Simulation summary

| Crystal | Case | Theory | Remark | Initial-state contribution to the O 1s binding energy shift from the average over O atoms in the defect-free film [eV] | Initial-state oxygen 1s core-electron binding energy minus that of the same atom without the defect [eV] |
|---|---|---|---|---|---|
| amorphous InGaZnO₄ | O atom (bonded to 1 In, 1 Ga and 1 Zn; to 2 In, 1 Ga and 1 Zn without the defect; 2.34 Å from the defect) at an O vacancy holding one H (charge +1; as H on metal; the missing O was bonded to 1 In, 1 Ga and 2 Zn; nearest metals Ga at 1.9 Å, In at 2.3 Å, Zn at 2.6 Å, Zn at 3.1 Å and In at 3.6 Å) | DFT-r2SCAN | not checked against measurements; a learned potential made the glass; includes a lasting rearrangement of the glass; without the cell's charged background, about 0.2 eV higher per unit of positive charge; with the core hole its sign may differ | -0.43 | -0.30 |